Calculated properties

* Cd$_3$HgZnS$_5$ in P1, triclinic, neutral Zn-on-Cd antisite (Zn$_{\mathrm{Cd}}$) (site 1 of 3), 30-atom supercell, elemental reference states: r²SCAN+D3(BJ)+SOC (remark: doubtful: it includes the strain energy of another functional's geometry) formation energy -0.17 eV
* MgCdZnTe$_3$(010) surface in Cm, monoclinic, 8.9 Å thin film: DFT (r2SCAN) ionization potential 5.73 eV